Calculated properties

Ta2FeNiSn2 (I-42d, tetragonal) was studied in r2SCAN meta-GGA, where its calculated band-gap energy equals 0.6 eV.
RbSr2US5 (Immm, orthorhombic) was studied in r2SCAN+rVV10, where its calculated band-gap energy equals 1.3 eV.
Within r2SCAN+rVV10, Cs2AuICl6 (I4/mmm) is found to have a calculated band-gap energy of 0.4 eV.
Within r2SCAN meta-GGA, SrMg2MoN4 (Pmn2_1, orthorhombic) is found to have a calculated band-gap energy of 3.2 eV.